{"compound": "gaseous Ti(NH2)3(NMe2)", "system": "name: triamido(dimethylamido)titanium", "method": "ωB97X-D3(BJ)", "shortest Ti-N distance (center to ligand) [Å]": 1.868, "longest Ti-N distance (center to ligand) [Å]": 1.907, "smallest N-Ti-N angle [degrees]": 108, "largest N-Ti-N angle [degrees]": 115}
{"compound": "gaseous Ti(NCO)4⁺", "system": "doublet, cation of: tetrakis(isocyanato)titanium", "method": "ωB97X-D3(BJ)", "shortest Ti-N distance (center to ligand) [Å]": 1.821, "longest Ti-N distance (center to ligand) [Å]": 2.079, "smallest N-Ti-N angle [degrees]": 97, "largest N-Ti-N angle [degrees]": 114}
{"compound": "gaseous Ti(NH2)(NMe2)2⁻", "system": "triplet, anion of: amidobis(dimethylamido)titanium", "method": "ωB97X-D3(BJ)", "remark": "a ground state's spin is unsure; the ion is at best metastable", "shortest Ti-N distance (center to ligand) [Å]": 1.995, "longest Ti-N distance (center to ligand) [Å]": 2.006, "smallest N-Ti-N angle [degrees]": 106, "largest N-Ti-N angle [degrees]": 124}
{"compound": "titanium nitride", "space_group": "No. 225", "system": "pulled along [100] under a steady isostatic pressure of 4 GPa, otherwise free to deform, stress and strain zeroed after pressurization", "method": "r2SCAN", "remark": "past the first instability in r2SCAN", "shortest Ti-N distance (among the unstrained crystal's neighbours, at the highest stress) [Å]": 2.06, "longest Ti-N distance (among the unstrained crystal's neighbours, at the highest stress) [Å]": 2.42}
{"compound": "gaseous Ti(NMe2)4(OMe2)", "method": "PBE0-D3(BJ)", "shortest Ti-N distance (centre to ligand) [Å]": 1.891, "longest Ti-N distance (centre to ligand) [Å]": 1.913, "Ti-O distance (centre to ligand) [Å]": 4.609, "intrinsic atomic orbital charge on the central Ti [e]": 1.32, "Bader charge on the central Ti [e]": 2.12}
{"compound": "gaseous [Ti(NH2)4]2", "method": "PBE0-D3(BJ)", "shortest Ti-N distance (centre to ligand) [Å]": 1.904, "longest Ti-N distance (centre to ligand) [Å]": 2.390, "intrinsic atomic orbital charge on the central Ti [e]": 1.46, "Bader charge on the central Ti [e]": 2.24, "distance between the two central atoms [Å]": 2.948}
{"compound": "gaseous Ti(NEtMe)3⁺", "system": "singlet, rearranged, cation of: tris(ethylmethylamido)titanium", "method": "ωB97X-D3(BJ)", "shortest Ti-N distance [Å]": 1.839}
{"compound": "gaseous Ti(NHMe)4⁺", "system": "doublet, cation of: tetrakis(methylamido)titanium", "method": "ωB97X-D3(BJ)", "shortest Ti-N distance (center to ligand) [Å]": 1.848, "longest Ti-N distance (center to ligand) [Å]": 2.106, "smallest N-Ti-N angle [degrees]": 100, "largest N-Ti-N angle [degrees]": 116}
{"compound": "gaseous Ti(NMe2)3(hmds)", "system": "hmds: bis(trimethylsilyl)amido", "method": "PBE0-D3(BJ)", "shortest Ti-N distance (centre to ligand) [Å]": 1.897, "longest Ti-N distance (centre to ligand) [Å]": 1.937, "intrinsic atomic orbital charge on the central Ti [e]": 1.34, "Bader charge on the central Ti [e]": 2.13}